Calculated properties

HSE06 predicts that a neutral Ta vacancy in BaCaTa2O6 [P4/mmm] (40-atom cell) has a density of states within about 0.4 eV of the Fermi level of 0.107 states/eV per atom.